Simulation summary

Q: What does HISS give for In substituting for Hf near the a-HfO2/a-InGaZn4O7 interface (at a depth of 2.0 Å in amorphous HfO2 from interface 2, 8-fold coordinated by O) (remark: one site in one model; shallow levels aren't counted; includes a wider rearrangement of the stack)?
A: The lowest-formation-energy charge state with the Fermi level at the valence band edge of amorphous InGaZn4O7 is 1 e and the q at E_F = E_CBM of amorphous InGaZn4O7 is -1 e.